Calculated properties

Q: What does HSE06 give for YAg$_3$PdO$_4$ (space group Pnma)?
A: The formation energy per atom is -1.15 eV per atom.

Task: estimate the r2SCAN+U result for Cu$_2$NiWO$_5$ (space group P$\bar{1}$).
Answer: formation energy per atom -1.42 eV per atom

Q: What does r2SCAN give for In$_2$C (space group P2)?
A: The volumetric mass density is 6.21 g/cm³, the cohesive energy (E$_{coh}$) is 4.12 eV per atom and the total density of states (TDOS) at E$_F$ is 0.30 per eV per atom.

Q: What does r2SCAN+U give for FePtInO$_5$ (space group P1)?
A: The maximum atomic magnetic moment μ$_{max}$ is 3.98 μB, the saturation magnetization is 0.00 T and the E(lowest non-FM order) − E(FM) is -120 meV per magnetic atom.

Task: estimate the r2SCAN result for Zn3RuO5 (space group Pmn21).
Answer: formation energy per atom -1.46 eV per atom

Task: estimate the r2SCAN result for HfNiGa (space group P$\bar{6}$2m).
Answer: net magnetic moment μ 0.00 μ_B/atom

Task: estimate the r2SCAN+rVV10 result for Li$_2$Tl$_2$SiTe$_4$ (space group Ibam).
Answer: net magnetic moment μ 0.00 μ_B/atom

Q: What does r2SCAN give for Ga$_2$WN$_4$ (space group I$\bar{4}$2d)?
A: The calculated bandgap is 2.18 eV.

Task: estimate the r2SCAN result for B20 PtGa.
Answer: volumetric mass density 14.78 g/cm³, energy relative to the most stable decomposition products 32 meV atom⁻¹, cohesive energy (E$_{coh}$) 4.94 eV per atom and total density of states (TDOS) at E$_F$ 0.21 per eV per atom

Q: What does PBEsol+DMFT at 600 K with a fixed double counting give for SrLaFe$_4$Si$_4$ (space group P4/mmm) (double counting: fixed, bands: pbesol, kelvin: 600)?
A: The relative DMFT spectral weight of the magnetic ions at the poorer gap edge (taken as 0 for no gap or a gap set by a wide band) is 0.00 %.

Task: estimate the r2SCAN result for Be$_3$CrN$_4$ (space group Pmn2$_1$).
Answer: volume 8.2 Å³/atom

Q: What does r2SCAN give for CaNb$_6$Ga (space group Cmcm)?
A: The volumetric mass density is 6.87 g/cm³, the energy relative to the most stable decomposition products is 39 meV atom⁻¹, the cohesive energy (E$_{coh}$) is 5.55 eV per atom and the total density of states (TDOS) at E$_F$ is 1.18 per eV per atom.